Calculated properties

Crystal, Symmetry, Method, Bulk modulus [GPa]
Rb5TaTl2As4, "Pnma, No. 62", r²SCAN+rVV10, 19